Compound, Theory, Remark, Result
F-43m AlSb(110) on Fd-3m La2Hf2O7(110), r2SCAN+rVV10 with HSE06 band edges, -, VBO (AlSb relative to La2Hf2O7) 2.96 eV; CBO (AlSb relative to La2Hf2O7) -1.39 eV
I-42d CuAlSe2(101) on Ia-3d Y3Al5O12(110), r2SCAN+rVV10 with HSE06 band edges, -, VBO (CuAlSe2 relative to Y3Al5O12) 2.61 eV; CBO (CuAlSe2 relative to Y3Al5O12) -1.33 eV
RbDyO2(10-14) [R-3m]/HfO2(110) [Pca2_1] heterojunction, r2SCAN+rVV10 with HSE06 band edges, 4f levels left out, VBO (RbDyO2 relative to HfO2) 0.91 eV; CBO (RbDyO2 relative to HfO2) -0.09 eV
I41/a CaWO4(001) on P-4m2 Si3Ge(112) [diamond structure (110)], r2SCAN+rVV10 with HSE06 band edges, -, VBO (CaWO4 relative to Si3Ge) -4.70 eV; CBO (CaWO4 relative to Si3Ge) 0.06 eV
"CuI(100) [F-43m]/GaSb(100) [F-43m] heterojunction, coincidence cell 2", HSE06, not checked against measurements, VBO (CuI relative to GaSb) -0.16 eV; CBO (CuI relative to GaSb) 1.74 eV
GeSe(001) [Pnma]/Y3TaO7(100) [C222_1] heterojunction, r2SCAN+rVV10 with HSE06 band edges, -, VBO (GeSe relative to Y3TaO7) 3.49 eV; CBO (GeSe relative to Y3TaO7) -0.25 eV
C2/c Y2SiO5(10-1) on P-3m1 Pr2O2S(0001), r2SCAN+rVV10 with HSE06 band edges, 4f levels left out, VBO (Y2SiO5 relative to Pr2O2S) -1.98 eV; CBO (Y2SiO5 relative to Pr2O2S) 0.70 eV
P42/mcm AgTaF6(001) on Ia-3 Sc2O3(100), r2SCAN+rVV10 with HSE06 band edges, -, VBO (AgTaF6 relative to Sc2O3) -0.72 eV; CBO (AgTaF6 relative to Sc2O3) -1.21 eV
Ca2ZnN2(001) [I4/mmm]/LaBO3(101) [Pnma] heterojunction, r2SCAN+rVV10 with HSE06 band edges, -, VBO (Ca2ZnN2 relative to LaBO3) 3.61 eV; CBO (Ca2ZnN2 relative to LaBO3) -1.52 eV
Ge3N4(10-10) [P31c]/CuGaSe2(101) [I-42d] heterojunction, r2SCAN+rVV10 with HSE06 band edges, -, VBO (Ge3N4 relative to CuGaSe2) -1.26 eV; CBO (Ge3N4 relative to CuGaSe2) 1.20 eV
4H SiC(11-20) on P63mc CdSe(11-20), r2SCAN+rVV10 with HSE06 band edges, -, VBO (SiC relative to CdSe) -0.45 eV; CBO (SiC relative to CdSe) 1.23 eV
Sr3V2O8(01-12) [R-3m]/Cu2SnS3(010) [Cc] heterojunction, r2SCAN+rVV10 with HSE06 band edges, -, VBO (Sr3V2O8 relative to Cu2SnS3) -3.52 eV; CBO (Sr3V2O8 relative to Cu2SnS3) 1.11 eV
"CuAlTe2(001) [I-42d]/AlInAs2(001) [P-4m2] [zincblende (100)] heterojunction, coincidence cell 4", r2SCAN+rVV10, not checked against measurements, VBO (CuAlTe2 relative to AlInAs2) 0.77 eV; CBO (CuAlTe2 relative to AlInAs2) 1.20 eV
ZnTe(110) [F-43m]/Ba2CaWO6(112) [I4/m] heterojunction, r2SCAN+rVV10 with HSE06 band edges, -, VBO (ZnTe relative to Ba2CaWO6) 2.63 eV; CBO (ZnTe relative to Ba2CaWO6) 0.41 eV
B6O(01-12) [R-3m]/Ba3SiO5(110) [I4/mcm] heterojunction, r2SCAN+rVV10 with HSE06 band edges, -, VBO (B6O relative to Ba3SiO5) 1.47 eV; CBO (B6O relative to Ba3SiO5) -0.67 eV
InN(11-20) [P6_3mc]/SnO(001) [P4/nmm] heterojunction, r2SCAN+rVV10 with HSE06 band edges, -, VBO (InN relative to SnO) -1.15 eV; CBO (InN relative to SnO) -0.71 eV
BaMg2P2(0001) [P-3m1]/AlSb(111)B [F-43m] heterojunction, r2SCAN+rVV10 with HSE06 band edges, -, VBO (BaMg2P2 relative to AlSb) -0.06 eV; CBO (BaMg2P2 relative to AlSb) 0.14 eV
CdS(110) [F-43m]/Ba2PdF6(100) [Cmce] heterojunction, r2SCAN+rVV10 with HSE06 band edges, -, VBO (CdS relative to Ba2PdF6) 1.93 eV; CBO (CdS relative to Ba2PdF6) 0.01 eV
I-42d AgInSe2(110) on I-42d AgAlTe2(110), r2SCAN+rVV10 with HSE06 band edges, not checked against measurements, VBO (AgInSe2 relative to AgAlTe2) -0.31 eV; CBO (AgInSe2 relative to AgAlTe2) -1.39 eV
"AlP(110) [F-43m]/AgAlS2(110) [I-42d] heterojunction, coincidence cell 2", HSE06, this method missed its lab check, VBO (AlP relative to AgAlS2) 0.26 eV; CBO (AlP relative to AgAlS2) -0.67 eV
F-43m GaN(110) on Pnma GeSe(100), r2SCAN+rVV10 with HSE06 band edges, -, VBO (GaN relative to GeSe) -1.62 eV; CBO (GaN relative to GeSe) 0.05 eV
ZnSe(110) [F-43m]/Sr3SiO(100) [Pnma] heterojunction, r2SCAN+rVV10 with HSE06 band edges, -, VBO (ZnSe relative to Sr3SiO) -1.81 eV; CBO (ZnSe relative to Sr3SiO) -0.15 eV
Cu3TaTe4(110) [P-43m]/Y3Al5O12(110) [Ia-3d] heterojunction, r2SCAN+rVV10 with HSE06 band edges, -, VBO (Cu3TaTe4 relative to Y3Al5O12) 2.60 eV; CBO (Cu3TaTe4 relative to Y3Al5O12) -2.01 eV
BaMg2As2(0001) [P-3m1]/Sr2ZnN2(001) [I4/mmm] heterojunction, r2SCAN+rVV10 with HSE06 band edges, -, VBO (BaMg2As2 relative to Sr2ZnN2) 0.35 eV; CBO (BaMg2As2 relative to Sr2ZnN2) 0.30 eV